{"compound": "tantalum disilicide (TaSi2)", "space_group": "P6_222", "system": "suspended 0.48 nm diameter [2-1-10]-oriented nanowire, 6 atoms per repeat, as Ta2Si4, 300 K, current along the wire", "method": "r²SCAN", "remark": "not checked against measurements; partly reconstructed from the ideal cut; gapped, so only thermal carriers conduct and the value is very unsure", "Sharvin conductance [G₀]": 0.104, "ballistic conductance per unit area [×10¹⁵ S/m²]": 0.0445, "conductance per unit cross section relative to bulk in the ballistic limit": 0.119, "conductivity ratio σ/σ_bulk assuming equal, constant relaxation times": 0.104}
{"compound": "formation of Al(CH3CH(CH2)CH3)* and F* from Al(CH3CH(CH2)CH3)F* on the Al-terminated (110) facet of Al3Ti", "method": "optB88-vdW//rev-vdW-DF2", "remark": "the same calculation in rev-vdW-DF2 missed its lab check", "reaction barrier measured from the adsorbed reactant [eV]": 0.52}
{"compound": "A15 Nb3Si", "system": "r2SCAN structure", "method": "r2SCAN with spin–orbit coupling + Boltzmann transport with a constant mean free path", "remark": "the same calculation in r2SCAN missed its lab check; the lattice has imaginary phonons at 295 K in one or more functionals", "ordinary RH (295 K, B → 0) [×10⁻¹⁰ m³/C]": 1.77}
{"compound": "HZO (HfZrO4)", "space_group": "Cmmm", "system": "substitutional Gd on the Hf site", "method": "DD-RSH-CAM", "nearest-neighbour Gd–O distance, charge state +1 [Å]": 2.14, "displacement of Gd from the lattice site in charge state +1 [Å]": 0.47, "nearest-neighbour Gd–O distance, charge state 0 [Å]": 2.19, "displacement of Gd from the lattice site in charge state 0 [Å]": 0.19, "nearest-neighbour Gd–O distance, charge state -1 [Å]": 2.24, "displacement of Gd from the lattice site in charge state -1 [Å]": 0.01}